First-principles data

With r2SCAN shifted to the HSE06 gap, we obtain for Sr2Hf3O8 (C2/m) a refractive index nearly perpendicular to (100) at a wavelength of 589 nm of 1.84, a n(589 nm) at 10° from c of 1.91 and an index of refraction along b at a wavelength of 589 nm of 1.92. With r2SCAN+U, we obtain for CoVO4 (Cmcm, orthorhombic) a mean Bader charge on cobalt atoms of 1.60 e, a mean Bader charge on vanadium atoms of 2.28 e and a mean Bader charge on oxygen atoms of -0.97 e. With r2SCAN+U, we obtain for Li2Co3O6 (Cc, monoclinic) a hole effective mass at 15° from the a axis of 5.4 mₑ, an effective hole mass along a direction tilted 15° from the normal to the a–b plane of 14 mₑ and a m*_h,b of 16 mₑ. With r2SCAN, we obtain for La3Zn8Al3 (Immm, orthorhombic) a D(E_F) of 0.54 per eV per atom.